DFT results

amorphous mixed oxide of indium, gallium and zinc in the atomic proportions 3:1:1, O atom (neighbours Zn at 1.97 Å (which has 4 O), In at 2.14 Å (6 O), In at 2.31 Å (6 O), In at 2.51 Å (6 O)), no defects, quench #1, broadening = 1 eV, energy calibrated to expt. ZnO peak by LAK with a full core hole on r2SCAN geometries (remark: such values missed their lab check; a learned potential made the glass) -> onset of the O K-edge absorption (where the cross-section reaches 0.25 Mb) 530.94 eV, centroid of the O K-edge absorption (over 528 to 548 eV) 538.07 eV, peak energy of the O K-edge absorption (1st of 3 peaks) 533.4 eV, peak energy of the O K-edge absorption (2nd of 3 peaks) 536.6 eV, peak energy of the O K-edge absorption (3rd of 3 peaks) 538.9 eV
ZnEt2 adsorbed on hydroxylated bixbyite Y2O3(111), with 3.1 bridging OH per nm², adsorbed as the whole molecule, 0.52 per square nanometre by r2SCAN+rVV10 (remark: not checked against measurements) -> adsorption energy (negative if bound) -1.46 eV
gaseous SiF by ωB97M-V//PBE0-D3(BJ) -> ground-state spin multiplicity 2
gaseous HfCl3(OtBu), name: (tert-butoxo)trichlorohafnium by binary-encounter-Bethe (BEB) theory on Hartree-Fock orbitals with an ωB97M-V threshold (remark: not checked against measurements; Hartree-Fock's electronic state may differ from DFT's) -> peak total electron-impact ionization cross section 24.1 Å², electron energy at the peak of the ionization cross section 76 eV
gas-phase dissociative electron attachment e⁻ + InCl(NMe2) → In(NMe2)⁻ + Cl by CCSD(T)//ωB97X-D3(BJ) (remark: not checked against measurements) -> thermochemical threshold energy at 0 K 2.18 eV
the gas-phase silylation BCl3 + Si2Cl6 → BCl2SiCl3 + SiCl4 by transition-state theory with Eckart tunneling on r2SCAN-D4//ωB97X-D3(BJ) (remark: not checked against measurements) -> log10 of the rate constant in cm³ molecule⁻¹ s⁻¹ (100 °C, high-pressure limit) -49.2, log10 of the rate constant in cm³ molecule⁻¹ s⁻¹ (200 °C, high-pressure limit) -42.0, log10 of the rate constant in cm³ molecule⁻¹ s⁻¹ (300 °C, high-pressure limit) -37.3, log10 of the rate constant in cm³ molecule⁻¹ s⁻¹ (400 °C, high-pressure limit) -33.9
alpha-Al2O3, Cl_O-H_i pair, charge +1, spin 1/2, about C1 symmetry, nucleus: O with 4 Al at 1.86 to 2.00 Å and 1 H at 2.04 Å, 2.04 Å from the atom with the most spin, mean of 2 alike by PBEsol on HSE06 geometries (remark: this charge is never the stable one) -> isotropic ¹⁷O hyperfine coupling a -38.5 MHz, axial ¹⁷O hyperfine coupling b (A∥ = a + 2b) -10.3 MHz, quadrupole coupling eQVzz/h of ¹⁷O 2.00 MHz, net spin on the atom (in its Voronoi cell) 0.060 electrons
splitting of adsorbed MoCl into molybdenum and chlorine adatoms on the (321) face of molybdenum already covered with 16.2 silicon atoms per square nanometer, surface cell area 1.11 nm² by RPBE//rev-vdW-DF2 (remark: this method puts whole depositions too far uphill; the surface itself rearranges; the layer rearranges into a higher form than its reference, and a lower one may exist) -> reaction energy (each species adsorbed separately) 0.13 eV
a-InGaZnO4 (low density, 5.53 g/cc), Zn atom (neighbours O at 1.86, 1.88 and 1.89 Å; nearest metal Ga at 2.94 Å; 3.48 Å from the defect) at interstitial H (charge +1; as a hydroxyl; nearest metals Ga at 2.4 Å, In at 2.7 Å, Ga at 2.8 Å, Zn at 2.9 Å and In at 3.5 Å) by LAK on r2SCAN geometries (remark: such values missed their lab check; a learned potential made the glass) -> quadrupole coupling C_Q of ⁶⁷Zn 56.7 MHz, field-gradient asymmetry η 0.18
reaction Ru(C6H6)(chd)* → Ru(cyclo[CCHCHCHCHCH])(chd)* + H* on Ru(0001) precovered with 3.8 NH per nm², 1.59 nm² cell, chd: 1,3-cyclohexadiene by rev-vdW-DF2 -> C-H distance in the transition state (breaking bond) 1.54 Å, magnitude of the transition state's imaginary frequency (rigid slab) 746 cm-1, net Bader charge on the adsorbate in the transition state -0.26 e, zero-point correction to the forward barrier -0.13 eV
amorphous Ga2O3, O atom (bonded to 3 Ga at 1.86 to 1.92 Å), defect-free, quenched sample 4 by DFT (r2SCAN) (remark: such values missed their lab check; a learned potential made the glass) -> quadrupole coupling C_Q of ¹⁷O 6.26 MHz, field-gradient asymmetry η 0.32
clean mixed-dimer InP(001)-(2×4) surface, reaction AsH3(g) → AsH2* + H* (dissociative adsorption; AsH2 goes to the In atom and H to the P atom) at the two atoms of one dimer (bare In and bare P), 2.77 nm² surface cell by HSE06-D3(BJ)//r2SCAN+rVV10 (remark: not checked against measurements) -> adsorption energy before reaction (negative if bound) -0.65 eV, reaction energy (from the separated reactants to the product) -1.15 eV